HSE06 + Boltzmann transport with a constant mean free path gives Zr₂Ag (#139) (r2SCAN-relaxed structure) (remark: not checked against measurements) an orbital MR (B ⊥ I, Bλ = 100 T nm, three-axis average) of 0.72 %, an orbital MR (B ⊥ I, Bλ = 1000 T nm, three-axis average) of 29 %, an ordinary (orbital) longitudinal magnetoresistance averaged over three axes at a field–mean-free-path product of 100 T nm of 0.58 % and an ordinary (orbital) longitudinal magnetoresistance averaged over three axes at a field–mean-free-path product of 1000 T nm of 20 %.
HSE06 + Boltzmann transport with a constant mean free path predicts that CsCl-type LuPd (r2SCAN-relaxed structure) (remark: not checked against measurements) has an orbital MR (B ⊥ I, Bλ = 100 T nm, three-axis average) of 0.52 %, an orbital MR (B ⊥ I, Bλ = 1000 T nm, three-axis average) of 14 %, an ordinary (orbital) longitudinal magnetoresistance averaged over three axes at a field–mean-free-path product of 100 T nm of 0.43 % and an ordinary (orbital) longitudinal magnetoresistance averaged over three axes at a field–mean-free-path product of 1000 T nm of 9.6 %.